r2SCAN predicts that an O atom (bonded to 3 Ga; 3.47 Å from the defect) at an O vacancy holding one H (charge +1; as H on metal; the missing O was bonded to 1 In and 3 Ga; nearest metals Ga at 1.9 Å, Ga at 1.9 Å, Ga at 2.4 Å, In at 2.7 Å and Ga at 3.2 Å) in a-In-Ga-O (cation ratio In:Ga = 1:2) (remark: such values missed their lab check; a learned potential made the glass) has a ¹⁷O quadrupole coupling constant (C_Q) of 6.14 MHz and an asymmetry ηQ of the quadrupole coupling tensor of 0.28. LAK on r2SCAN geometries gives an O atom (bonded to 4 Ga at 1.86 to 2.18 Å) in a-Ga-Zn-O (cation ratio Ga:Zn = 5:1) (non-defective cell, melt-quench realization 4) (remark: such values missed their lab check; a learned potential made the glass) a ¹⁷O quadrupole coupling constant (C_Q) of 3.11 MHz.